Computed values

pristine Cu(111), reaction TiI4 → TiI3* + I* at a full inhibitor layer of butanethiol (bound by BuSH → C4H9S* + ½ H2; 6.1 per nm²), less one molecule per cell,, supercell area 1.48 nm², p_gas = 10 Pa
functional: transition-state theory on rev-vdW-DF2//r2SCAN+rVV10
remark: not checked against measurements; an inhibitor lifts off the surface, over an unknown barrier; from a constrained structure, not a true saddle; includes a rearrangement of the surface; other bonds change too; the inhibitors move aside, over an unknown barrier; the product can fall back, so it assumes a further step that takes 1 s; the top may be a constrained point on the way into the layer; with estimated vibrations
log10 of the net rate per site in s⁻¹, ignoring competing reactions (250 °C): -14.1
log10 of the net rate per site in s⁻¹, ignoring competing reactions (400 °C): -13.3
log10 of the net rate per site in s⁻¹, ignoring competing reactions (550 °C): -13.2